Calculated properties

formula  case  method  remark  dissociation energy (T = 0 K) [eV]
the gas-phase dissociation Si(iBu)F2⁻ → Si(iBu)F + F⁻  -  ωB97M-V//ωB97X-D3(BJ)  not checked against measurements  3.48
gas-phase dissociation Hf(OMe)4(OH2)⁺ → Hf(OMe)3(OH2)⁺ + OCH3  -  ωB97M-V//ωB97X-D3(BJ)  not checked against measurements  1.13
gas-phase dissociation ZnCl(OiPr)⁺ → Zn(OiPr) + Cl⁺  -  ωB97M-V//ωB97X-D3(BJ)  not checked against measurements; the ion is at best metastable  8.13
the gas-phase dissociation ReF2⁺ → ReF⁺ + F  -  ωB97M-V//ωB97X-D3(BJ)  not checked against measurements  4.47
gas-phase dissociation Mn(iPr-amd)⁺ → Mn + iPr-amd⁺ (rearranged)  iPr-amd: N,N'-diisopropylacetamidinato  ωB97M-V//ωB97X-D3(BJ)  not checked against measurements  2.34
gas-phase dissociation CuCp2⁻ (rearranged) → CuCp + Cp⁻  -  ωB97M-V//ωB97X-D3(BJ)  not checked against measurements; the double hybrid and the other functionals disagree  2.27
breakup of the loosely bound anionic complex CHF₂Cl⁻ into free H⁻ and neutral CF₂Cl in vacuum  -  ωB97M-V//ωB97X-D3(BJ)  not checked against measurements  3.99
CHF₂O⁺(g) dissociating from its rearranged geometry to HCOF(g) and F⁺(g)  parent molecule: difluoromethoxy radical  ωB97M-V//ωB97X-D3(BJ)  not checked against measurements  11.28